Simulation summary

According to r²SCAN+rVV10, the reaction MeOH → OMe* + H* (dissociative adsorption) on m-HfO2(-111) surface, adsorbate-free (1.31 nm² supercell) has a change in the cell's outward dipole (with the products adsorbed, from the surface before the step) of 0.03 e Å.